1. 4H-SiC (P63mc), O on C's site next to O on C's site, 4H polytype, charge -1, C1 symmetry, local vibrational mode: the only one found about its light atoms, in a phonon gap: r²SCAN share of the mode's kinetic energy (on a nearby C, the higher in share of 2 such) 0.25, share of the mode's kinetic energy (on the defect's O with the longer distance to its nearest Si) 0.18, share of the mode's kinetic energy (on a nearby C, the lower in share of 2 such) 0.11, share of the mode's kinetic energy (on a Si 1.75 Å from the defect's O) 0.04, share of the mode's kinetic energy (on the defect's O with the shorter distance to its nearest Si) 0.04, share of the mode's kinetic energy (on a Si 1.82 Å from the defect's O) 0.04
2. zinc-blende InP, complex of a Be atom occupying an In lattice site and a P antisite on the In site (BeIn–PIn), charge 0, Cs symmetry, local vibrational mode: the 7th highest of 13 found about its light atoms, mostly of atoms other than the defect's Be and P, in a phonon gap: r²SCAN (remark: further local modes may be missing) share of the mode's kinetic energy (on a P 2.31 Å from the defect's P) 0.37, share of the mode's kinetic energy (on a P 2.28 Å from the defect's P, the higher in share of 2 such) 0.17, share of the mode's kinetic energy (on a P 2.28 Å from the defect's P, the lower in share of 2 such) 0.14, share of the mode's kinetic energy (on a P 2.27 Å from the defect's Be) 0.10, share of the mode's kinetic energy (on a P 2.71 Å from the defect's P) 0.03
3. hexagonal GaN, complex of a Li atom occupying a Ga lattice site and a Sc atom occupying a Ga lattice site (LiGa–ScGa), charge -2, Cs symmetry, local vibrational mode: the 2nd highest of 9, mostly of atoms other than the defect's Li: r²SCAN (remark: may lie within the host's longitudinal optical band) share of the mode's kinetic energy (on an N 2.03 Å from the defect's Li) 0.43, share of the mode's kinetic energy (on an N 2.01 Å from the defect's Li, the higher in share of 2 such) 0.09, share of the mode's kinetic energy (on an N 2.01 Å from the defect's Li, the lower in share of 2 such) 0.08, share of the mode's kinetic energy (on an N 2.05 Å from the defect's Li) 0.08